Simulation summary

When Pt4Ni2Ge3 (Amm2) (-1% [001] uniaxial strain) is calculated with DFT-PBEsol, the lattice constant a is 3.297 Å, the lattice constant b is 11.73 Å, the lattice constant c is 6.652 Å, the density is 14.40 g/cm³, the mean distance to the nearest neighbour is 2.447 Å and the shortest distance from Ge to its first shell of neighbours is 2.374 Å. When Sc5AlN6 (C2/m) (+1% biaxial strain in the (001) plane) is calculated with DFT-PBE, the lattice constant a is 10.02 Å, the lattice constant b is 4.514 Å, the lattice constant c is 6.263 Å, the density is 4.157 g/cm³, the mean distance to the nearest neighbour is 2.185 Å and the shortest distance from Sc to its first shell of neighbours is 2.195 Å. When AgZn3 (P-6m2) (under biaxial strain of +1.2% in the (0001) plane) is calculated with DFT-PBE, the lattice constant a is 2.896 Å, the lattice constant c is 8.703 Å, the density is 7.988 g/cm³, the mean distance to the nearest neighbour is 2.726 Å, the shortest distance from Ag to its first shell of neighbours is 2.779 Å and the longest distance from Ag to its first shell of neighbours is 2.896 Å. We ran DFT (r2SCAN) on LiOsO3 (R-3c) (-3% biaxial strain in the (0001) plane) and found that its lattice constant a is 4.938 Å, its lattice constant c is 13.54 Å, its density is 8.543 g/cm³, its mean distance to the nearest neighbour is 1.851 Å, its shortest distance from Li to its first shell of neighbours is 1.833 Å and its longest distance from Li to its first shell of neighbours is 1.833 Å. When unstrained LiOsO3 (centrosymmetric R-3c) is measured, a = 5.07, c = 13.224 Å (300 K, neutron diffraction). When ordered Ta0.5Nb0.5C (P-6) (under biaxial strain of +2.4% in the (0001) plane) is calculated with DFT (r2SCAN), the lattice constant a is 5.433 Å, the lattice constant c is 5.891 Å, the density is 9.854 g/cm³, the mean distance to the nearest neighbour is 2.184 Å, the shortest distance from Ta to its first shell of neighbours is 2.206 Å and the longest distance from Ta to its first shell of neighbours is 2.235 Å. We ran DFT-PBEsol on a sheet of ZrSnSe4 and found that its lattice constant a is 3.712 Å, its lattice constant b is 6.671 Å, its mean distance to the nearest neighbour is 2.682 Å, its height between the outermost atoms is 3.197 Å, its shortest distance from Zr to its first shell of neighbours is 2.673 Å and its longest distance from Zr to its first shell of neighbours is 2.711 Å. We ran DFT (r2SCAN) on KLaSn2O6 (P4/mmm) (at 7.5 GPa) and found that its lattice constant a is 3.998 Å, its lattice constant c is 8.066 Å, its density is 6.588 g/cm³, its mean distance to the nearest neighbour is 2.156 Å, its shortest distance from K to its first shell of neighbours is 2.827 Å and its longest distance from K to its first shell of neighbours is 3.014 Å. When CdGeCrO4 (Pnma) is calculated with PBE+U, the lattice constant a is 11.17 Å, the lattice constant b is 6.534 Å and the lattice constant c is 5.204 Å. We ran DFT-PBE on Mg2SiO4 (I4/mmm) (at 2.5 GPa) and found that its lattice constant a is 3.484 Å, its lattice constant c is 10.70 Å, its density is 3.599 g/cm³, its mean distance to the nearest neighbour is 1.816 Å, its shortest distance from Mg to its first shell of neighbours is 1.952 Å and its longest distance from Mg to its first shell of neighbours is 1.952 Å. In the lab, Mg2SiO4 (forsterite, Pnma) at ambient pressure shows a density of 3.222 g/cm³ (298 K, specific gravity). When ordered CsCl0.5Br0.5 (P4/mmm) (under biaxial strain of +2.4% in the (001) plane) is calculated with DFT-PBEsol, the lattice constant a is 4.253 Å, the lattice constant c is 8.236 Å, the density is 4.249 g/cm³, the mean distance to the nearest neighbour is 3.625 Å, the shortest distance from Cs to its first shell of neighbours is 3.606 Å and the longest distance from Cs to its first shell of neighbours is 4.256 Å. When Cs2Na2Sb2O5 (Cm) is calculated with DFT-PBE, the lattice constant a is 10.67 Å, the lattice constant b is 6.820 Å, the lattice constant c is 7.829 Å, the density is 3.710 g/cm³, the mean distance to the nearest neighbour is 2.195 Å and the β of the conventional cell is 93.08 °. When Sr3AsSb (Pm-3m) (under 2 GPa) is calculated with DFT-PBEsol, the lattice constant a is 5.649 Å, the density is 4.232 g/cm³, the mean distance to the nearest neighbour is 3.059 Å, the shortest distance from Sb to its first shell of neighbours is 3.995 Å, the longest distance from Sb to its first shell of neighbours is 3.995 Å and the change in volume is -5.458 %. When Gd2Ga3Ge4 (Cmce) is calculated with PBE+U, the lattice constant a is 6.172 Å, the lattice constant b is 14.81 Å and the lattice constant c is 8.083 Å. When H2CdGeO4 (Pm) is calculated with DFT-PBEsol, the lattice constant a is 4.565 Å, the lattice constant b is 3.036 Å, the lattice constant c is 5.135 Å, the density is 5.863 g/cm³, the mean distance to the nearest neighbour is 1.401 Å and the β of the conventional cell is 92.53 °. When NaAgCl2 (P4/mmm) (+1.6% biaxial strain in the (110) plane) is calculated with DFT-PBEsol, the lattice constant a is 3.899 Å, the lattice constant c is 5.575 Å, the density is 3.954 g/cm³, the mean distance to the nearest neighbour is 2.718 Å, the shortest distance from Na to its first shell of neighbours is 2.718 Å and the longest distance from Na to its first shell of neighbours is 2.796 Å. We ran DFT-PBEsol on PbSi11 (P3m1) and found that its lattice constant a is 3.902 Å, its lattice constant c is 19.36 Å, its density is 3.357 g/cm³ and its mean distance to the nearest neighbour is 2.369 Å.